Simulation summary

According to r2SCAN on r2SCAN+rVV10 geometries, a C atom (bonded to 3 H and N; one of 2 alike) of intact adsorbed SiMe3(NMe2) on bare W(110) (coverage 0.88 per nm²) has a ground-state Bader charge of C of 0.24 e, a final-state Bader charge of C, including the core-hole charge of -0.81 e and a Bader electron gain ΔN of the adsorbate in response to core ionization (overestimates the transferred charge) of 0.46.

According to r2SCAN meta-GGA, an O atom (bonded to 3 In and 1 Zn; 2.63 Å from the defect) at an O vacancy holding two H (charge +2; as one H on metal and a hydroxyl; the missing O was bonded to 4 In and 1 Zn; nearest metals Zn at 2.0 Å, In at 2.3 Å, In at 2.6 Å, In at 2.7 Å and In at 2.8 Å) in amorphous In-Zn oxide (In:Zn = 5:1) (remark: such values missed their lab check; a learned potential made the glass) has a ¹⁷O quadrupole coupling C_Q (eQV_zz/h) of -1.89 MHz and a η (EFG) of 0.63.

At the PBEsol on r2SCAN geometries level, glide on (110) with slip vector 1/2[1-11] in NiAl (Pm-3m) (remark: not checked against measurements) shows a γ_usf, relaxed parallel as well as perpendicular to the slip plane of 755 mJ/m².

According to HSE06//r2SCAN+rVV10, a rearranged form of bare monoclinic HfO2(001), after replacing 8.5 O per nm² by 2 F each (1.05 nm² cell) (remark: a rebuilt layer, which a real surface needn't reach) has a highest occupied energy level in the top half of the slab with respect to vacuum of -10.52 eV and a LUMO level of the upper half of the slab relative to vacuum of -4.18 eV.

According to r2SCAN meta-GGA, an extra Li atom in amorphous SiOCN with 11% H (charge 0, mean over cells' lowest sites) (remark: this method missed its lab check; the glass is a bond-switching model; charge or spin leaves the guest in some cells) has a first-neighbour distance of the Li atom of 1.88 Å.

At the transition-state theory on r2SCAN+rVV10 level, the reaction [C5H14NSi]* + Ru(EtCp)2 → EtCp* + [C5H14NSi]Ru(EtCp)* (Ru(EtCp)2 = bis(ethylcyclopentadienyl)ruthenium) at a full inhibitor layer of (dimethylamino)trimethylsilane (bound by SiMe3(NMe2) → SiC5H14N* + ½ H2; 2.0 per nm²) on bare Co(0001) (1.47 nm² cell, gas at 10 Pa) (remark: not checked against measurements; a structure isn't fully relaxed; from a constrained structure, not a true saddle; the final products' energy is unknown; with estimated vibrations) shows a log10 of the site-normalised net rate (s⁻¹) at 150 °C, parallel reactions not considered of -28.3, a log10 of the site-normalised net rate (s⁻¹) at 250 °C, parallel reactions not considered of -23.1 and a log10 of the site-normalised net rate (s⁻¹) at 350 °C, parallel reactions not considered of -19.6.

At the r2SCAN with a full core hole level, an O atom (neighbours Zn at 1.84 Å (which has 4 O), Ga at 1.88 Å (5 O), In at 2.14 Å (6 O); 2.32 Å from the defect) at an O vacancy (charge 0; the missing O was bonded to 1 In, 1 Ga and 2 Zn; nearest metals Ga at 1.6 Å, Zn at 1.9 Å, Zn at 2.5 Å, In at 2.5 Å and Ga at 3.5 Å) in amorphous InGaZnO4 (cooled at 3 K/ps) (1 eV broadening, energy scale calibrated to ZnO's measured peak) (remark: not checked against measurements; a learned potential made the glass) shows an absolute height of the 1st of 4 peaks in the oxygen K-edge absorption spectrum of 0.97 Mb, an O K-edge absorption cross section at the 2nd of 4 peaks of 0.65 Mb, a σ_peak (O K-edge XAS, peak 3 of 4) of 0.64 Mb and an oxygen K-edge X-ray absorption cross section at peak 4 of 4 of 0.52 Mb.

At the PBE0-D3(BJ)//ωB97X-D3(BJ) level, the gas-phase dissociation InHMeCl → InHMe + Cl (remark: not checked against measurements) shows a bond dissociation energy (BDE) at 0 K of 4.22 eV.

At the RPBE//rev-vdW-DF2 level, the (100) CuAl surface (C2/m) (outer planes as cut: Cu/Cu/Al/Al at depths of 0.0/0.2/1.0/1.3 Å, axes: 12.1 × 4.1 × 6.9 Å) (remark: not checked against measurements) shows an E_vac − EF of 4.01 eV.

According to DD-PBE0 on HSE06 geometries, a phosphorus-site vacancy paired with an indium-site vacancy in zinc-blende InP (F-43m) (charge -1, spin 1/2, about C3v symmetry, nucleus: In with 4 P at 2.56 to 2.58 Å, 4.01 Å from the atom with the most spin, mean of 6 alike) (remark: this charge is never the stable one) has a spin-up minus spin-down electron count in the atom's Voronoi cell of 0.006 electrons.

At the RPBE level, H diffusion along the Σ7 (321)[-111] symmetric tilt grain boundary in fcc Rh (remark: the same calculation in r2SCAN missed its lab check) shows an interstitial H Em ∥ [-111] of 0.13 eV and an interstitial H Em ∥ [1-45] of 0.23 eV.

According to r2SCAN meta-GGA, a hydrogen substitutional on nitrogen in hexagonal InN has a nearest-neighbour H–In distance, charge state +2 of 2.28 Å and a H off-site displacement, q = +2 of 0.07 Å.

At the rev-vdW-DF2 level, Co(CH2CHCH2)(CO)3 on the Co/Si-terminated (110) surface of CoSi2 (remark: this method missed its lab check) shows an adsorbate binding energy (negative = attractive) of -0.53 eV and a ΔE_form (ref. Co(s), CH4(g), H2O(g), H2(g)) of 8.52 eV.

According to r2SCAN-D4//PBE0-D3(BJ), the gas-phase reaction Mg(NEtMe)2 + H2O → Mg(NEtMe)(OH) + HNEtMe (remark: not checked against measurements) has a heat of reaction at 298 K (ΔH, negative if exothermic) of -60.7 kJ mol⁻¹.

According to r2SCAN+rVV10, the reaction H(g) + H* → H2(g) (abstraction by a radical) at a surface C atom on H-covered (000-1) surface of 4H-SiC (0.98 nm² cell) has a net Bader charge of the reacting C atom at the saddle point of -2.26 e.

At the harmonic transition-state theory on r2SCAN+rVV10//rev-vdW-DF2 level, scission of surface-bound MoO(OH)I2 into surface-bound MoOI2 and OH on Mo(111) (remark: the same calculation in rev-vdW-DF2 missed its lab check on barriers; a bond is so stretched that an adsorbate may be little more than its pieces; the barrier may be far too high, as the path may not begin at the reactant's lowest pose; only an estimate, as no saddle converged) shows a log10 of the reverse reaction rate per site in s⁻¹ at unit coverages and 300 °C of 3.9.

At the r2SCAN-D4//ωB97X-D3(BJ) level, the product complex (PC) for the ligand exchange In(CH3)3(g) + AlCl3(g) → In(CH3)2Cl(g) + Al(CH3)Cl2(g) (singlet) (remark: not checked against measurements) shows an enthalpy relative to the separated reactants at 298 K of -170.8 kJ mol⁻¹.

According to ωB97X-D3(BJ), the formation of RuH(CH2CHCHCH2)Cl(CO)2 from Ru(CH2CHCHCH2)(CO)2 and HCl by gas-phase oxidative addition (remark: a species has a lower, rearranged form; the path may end in a higher isomer of the product) has a Hirshfeld atomic charge q(Ru) in the product of 0.31 e.

At the B2GP-PLYP-D3(BJ)//ωB97X-D3(BJ) level, gaseous CrS2 (name: chromium disulfide) (remark: not checked against measurements; the double hybrid and the other functionals disagree; an electronic state is unsure; spin-contaminated) shows a vertical electron affinity (VEA) of 3.79 eV.

According to optB88-vdW//rev-vdW-DF2, an adlayer of NH2 on Ir(211) (1.09 nm² cell) (remark: the surface itself rearranges; at best metastable in rev-vdW-DF2) has an average formation energy per adsorbate at a coverage of 17.4 nm⁻², relative to gas-phase NH3 and H2 of 0.37 eV.

At the r2SCAN meta-GGA level, Ge on Y's site in YAl3N4 (Cm) (an ordered alloy) shows a nearest-neighbour Ge–N distance, charge state +1 of 1.86 Å and a Ge off-site displacement, q = +1 of 0.04 Å.

At the B2GP-PLYP-D3(BJ)//ωB97X-D3(BJ) level, the gas-phase dissociative electron attachment e⁻ + Pd(allyl)(NH2) → Pd(allyl)⁻ (rearranged) + NH2 (remark: not checked against measurements) shows a 0 K thermochemical threshold energy of 1.99 eV.

According to r2SCAN on r2SCAN+rVV10 geometries, the reaction Si-H + HF → Si-F + H2 of one molecule with one Si-H bond in hydrogenated amorphous silicon (a-Si:H) containing 10% hydrogen (H12Si108 supercell) (at one 1.5 Å bond picked as typical, with the attacked Si bonded to H at 1.50, Si at 2.30, Si at 2.30 and Si at 2.36 Å, and the leaving H to 1 Si) (remark: not checked against measurements; a learned potential made the glass; some cells of the glass have a lower form) has a ΔE(free molecule + empty glass → pre-reaction complex) of -0.27 eV.

According to transition-state theory on optB88-vdW//r2SCAN+rVV10, the reaction MoO2Cl2 → MoO2Cl* + Cl* on bare cubic TaN(100), distorted (1.54 nm² cell, gas at 10 Pa) (remark: r2SCAN+rVV10 missed its lab check on sticking probabilities; a higher saddle may lie on the way; a structure isn't fully relaxed; its electronic state is in doubt; the ideal slab's distortion is peculiar to this cell; the product is barely a minimum; the saddle may be that of another motion) has a log10 of the reverse rate constant in s⁻¹ at 250 °C of 12.2.

According to RPBE//rev-vdW-DF2, *MoNI2 + *H → *MoNI + *HI over Mo/N-terminated β-phase Mo2N(001) (remark: only an estimate, as no saddle converged) has a reaction barrier referenced to the separately adsorbed reactants of 1.84 eV.

According to rev-vdW-DF2, the reaction Ru(acac)3* → Ru(CH3C(O)CHC(CH2)O)(acac)2* + H* on Ru(0001) precovered with 12.6 Si per nm² (1.59 nm² cell, acac: acetylacetonate) (remark: this method missed its lab check on clean surfaces' barriers; the layer has a lower arrangement that the search missed; the barrier may be far too high, as the path may not begin at the reactant's lowest pose; the surface itself rearranges; the layer rearranges into a lower form than its reference; the search may have missed a lower arrangement of the layer; only an estimate, as no saddle converged) has a transition-state energy relative to the gas-phase reactant of -0.57 eV.

At the PBE0-D3(BJ)//ωB97X-D3(BJ) level, the H-loss channel forming WF⁻ in DEA to gaseous WHF (remark: not checked against measurements) shows a 0 K thermochemical threshold energy of 1.95 eV.

According to B3LYP-D4/C-PCM, the third intermediate in the aqueous cleavage of the Si-N bond of Si(NH2)3-N(SiH3)2 (a cluster model of silicon nitride) by HF with HCl (3 further explicit waters, etchant at 1 mol/L, its parts already together, associative path; at this point: adduct) has a distance between the central Si and the leaving N of 1.733 Å, a new Si–O bond length of 1.635 Å and an angle of the new bond relative to the bond to the leaving group of 119 deg.

According to r2SCAN+rVV10, the reaction [C6H5N]H* + MoO2Br2 → [C6H5N]MoO2Br* + HBr at a full inhibitor layer of aniline (bound by aniline + OH* → C6H6N* + H2O; 4.5 per nm²), less one molecule per cell, on amorphous Al2O3 with 7.2×10¹⁴ OH/cm² (1.11 nm² cell) (remark: not checked against measurements; one patch of a glass that a learned potential made; the slab has a lower form) has a TS energy relative to separated reactants of 0.44 eV, a transition-state energy relative to the adsorbed state of 1.16 eV, a ΔE_rxn (separated reactants → adsorbed products) of -0.03 eV and an E(separated products) − E(separated reactants) of 0.10 eV.

According to HSE06 hybrid DFT, a Si atom (bonded to 1 O at 1.67 Å and 3 Si at 2.36 to 2.57 Å; 1.4 Å from the defect's centre; 0.6 Å into the Si from the interface) at an O vacancy (charge 0; 0.5 Å into the amorphous SiO2 from the interface) in a stack of SiO2/Si(001) (remark: one small model of the interface) has an IAO-derived net atomic charge q(Si) in the ground state of 0.50 e.

At the r2SCAN molecular dynamics level, one impact of a neutral 56 eV Ar atom on graphite (0001) substrate (incident along the normal, aimed at a point 0.1 Å from the middle of the widest gap between the top atoms, on a line that passes 1.32 Å from C at the top and 1.36 Å from C at the top, slab at 0 K, at the moment of the greatest force on the projectile) (remark: the total energy wasn't well conserved; one trajectory, not a mean) shows a projectile kinetic energy of 29.67 eV.

At the HSE06 on r2SCAN+rVV10 geometries level, (La, W):HfO2, antipolar orthorhombic Pbca, La/(all cations) = 12.5%, W/(all cations) = 6.25% (stress-free, one quasi-random Hf26La4W2O64 cell) (remark: not checked against measurements) shows a calculated energy band gap (counting any defect levels) of 3.73 eV.